DFT results

| Crystal | Symmetry | Case | Method | Frequency of the lowest Γ-point optical mode (negative values denote imaginary frequencies) [cm-1] |
|---|---|---|---|---|
| α-Zr | P6<sub>3</sub>/mmc, no. 194 | -0.5% strain applied along the [0001] axis | DFT-PBE | 77.12 |